Calculated properties

[DFT (r2SCAN)] Ca5Zn4In in P4/mmm: interband ε2 (3 eV) = 5.8, interband ε2 (5 eV) = 4.1